First-principles data

## hexagonal Laves phase V2Zr(10-10) slab, 8.9 Å thick
r²SCAN results
specific surface energy: 2.02 J m⁻²